First-principles data

We ran r2SCAN on HSE06 geometries on Cu on Zn's site next to a vacancy of O in wurtzite ZnO in P63mc (charge +2, spin 1/2, about Cs symmetry, nucleus: Zn with 4 O at 1.94 to 2.02 Å, 2.89 Å from the atom with the most spin, mean of 2 alike) (remark: the isotropic part lacks core polarization) and found that its isotropic ⁶⁷Zn hyperfine coupling a is -2.13 MHz and its axial ⁶⁷Zn hyperfine coupling b (A∥ = a + 2b) is -0.28 MHz.